Simulation summary

When monoclinic Na2RhF8 [C2/m, #12] is calculated with r²SCAN, the net magnetic moment is 0.00 μB/atom.
We ran r²SCAN+U on SrLaMnSbO6 [Pc] and found that its net magnetic moment is 0.00 μB/atom.
When trigonal RbPbCrF6 [P3, #143] is calculated with r²SCAN+U, the net magnetic moment is 0.33 μB/atom.
When tetragonal AcFe2PaO8 [I-4m2, #119] is calculated with r²SCAN+U, the net magnetic moment is 0.00 μB/atom.
When Ta5Mn [P4/mmm] is calculated with r²SCAN, the net magnetic moment is 0.00 μB/atom.
We ran r²SCAN+U on monoclinic Na3NpBr6 [P21/c, #14] and found that its net magnetic moment is 0.40 μB/atom.
When V6Ge5 [Ibam] is calculated with r²SCAN, the net magnetic moment is 0.09 μB/atom.
We ran r²SCAN+rVV10 on orthorhombic Ba2MnPaS5 [Cmc21, #36] and found that its net magnetic moment is 0.00 μB/atom.
When V14WCr [Cmmm] is calculated with r²SCAN, the net magnetic moment is 0.00 μB/atom.
When triclinic Sn2MoF8 [P-1, #2] is calculated with r²SCAN+U+rVV10, the net magnetic moment is 0.18 μB/atom.
When monoclinic Sr2CoRuO6 [C2/m, #12] is calculated with r²SCAN+U, the net magnetic moment is 0.00 μB/atom.
When orthorhombic FeRh2IrO8 [Cmmm, #65] is calculated with r²SCAN+U, the net magnetic moment is 0.00 μB/atom.
When AgPuBr4 [C2/m] is calculated with r²SCAN+rVV10, the net magnetic moment is 0.00 μB/atom.
When orthorhombic La4CoBiSb [Cmcm, #63] is calculated with r²SCAN+rVV10, the net magnetic moment is 0.00 μB/atom.
When CsLiCoBr4 [P21/m] is calculated with r²SCAN+U+rVV10, the net magnetic moment is 0.00 μB/atom.
We ran r²SCAN+U on orthorhombic NiCoF4 [Cmmm, #65] and found that its net magnetic moment is 0.17 μB/atom.
We ran r²SCAN on rhombohedral Sc2ZrNi9 [R-3m, #166] and found that its net magnetic moment is 0.11 μB/atom.
When YbCrPoO6 [P-31c] is calculated with r²SCAN, the net magnetic moment is 0.00 μB/atom.
When Rb3U3VS8 [R-3m] is calculated with r²SCAN+rVV10, the net magnetic moment is 0.67 μB/atom.
We ran r²SCAN+rVV10 on orthorhombic RbBa2US5 [Immm, #71] and found that its net magnetic moment is 0.00 μB/atom.
When Sc5In [Cmmm] is calculated with r²SCAN, the net magnetic moment is 0.00 μB/atom.
We ran r²SCAN on orthorhombic Fe2PdPt [Cmmm, #65] and found that its net magnetic moment is 1.77 μB/atom.
We ran r²SCAN on Ti4V2C3S3 [C2/c] and found that its net magnetic moment is 0.00 μB/atom.
When Na2Mn2CrS6 [C2/m] is calculated with r²SCAN, the net magnetic moment is 0.91 μB/atom.
We ran r²SCAN on triclinic CrGa12Al6 [P-1, #2] and found that its net magnetic moment is 0.00 μB/atom.
We ran r²SCAN+rVV10 on tetragonal BaEuI2F2 [P4mm, #99] and found that its net magnetic moment is 1.17 μB/atom.
We ran r²SCAN on YbNi3Ga2 [P6/mmm] and found that its net magnetic moment is 0.04 μB/atom.
We ran r²SCAN on monoclinic KCuCrSe3 [P21/m, #11] and found that its net magnetic moment is 0.42 μB/atom.
When cubic VCr2Ru [F-43m, #216] is calculated with r²SCAN, the net magnetic moment is 0.26 μB/atom.
We ran r²SCAN on Ni3Pt4Ga [I4/mmm] and found that its net magnetic moment is 0.42 μB/atom.
When orthorhombic Ce2NCl3 [Ibam, #72] is calculated with r²SCAN+U, the net magnetic moment is 0.00 μB/atom.
We ran r²SCAN+U on rhombohedral RbBe2PuCl8 [R-3, #148] and found that its net magnetic moment is 0.42 μB/atom.